Calculated properties

transition-state theory on rev-vdW-DF2//r2SCAN+rVV10 run on clean (100) surface of Si0.5Ge0.5 with p(2×2) ordering of buckled dimers, Ge2H6 adsorbed, 1.22 nm² cell, gas at 10 Pa (remark: not checked against measurements; one random arrangement of the alloy) finished: log10 of the equilibrium fractional coverage by the intact molecule, ignoring reactions (250 °C) = -7.0
transition-state theory on r2SCAN+rVV10 run on native copper oxide modeled as Cu2O(100) with 5.6 bridging OH nm⁻², HfCl4 adsorbed on a full inhibitor layer of 3-hexyne (bound by hexyne + H* → C6H11*; 2.8 per nm²), 1.43 nm² cell, gas at 10 Pa (remark: not checked against measurements; it binds more strongly between the inhibitors; with estimated vibrations) finished: log10 of the equilibrium fractional coverage by the intact molecule, ignoring reactions (250 °C) = -0.1
transition-state theory on r2SCAN+rVV10 run on clean Mo(110), HCOOH adsorbed, 1.12 nm² cell, gas at 10 Pa finished: log10 of the equilibrium fractional coverage by the intact molecule, ignoring reactions (250 °C) = 0.0
transition-state theory on rev-vdW-DF2//r2SCAN+rVV10 run on amorphous Al2O3 with 7.2 OH per 100 Å² of surface, tetrakis(dimethylamido)hafnium adsorbed on a full inhibitor layer of butylphosphonic acid (bound by BuPO3H2 + OH* → PC4H10O3* + H2O; 5.4 per nm²), 1.11 nm² cell, gas at 10 Pa (remark: not checked against measurements; one patch of a glass that a learned potential made; the reference layer relaxed to a lower form; the slab has a lower form; with estimated vibrations) finished: log10 of the equilibrium fractional coverage by the intact molecule, ignoring reactions (250 °C) = -10.4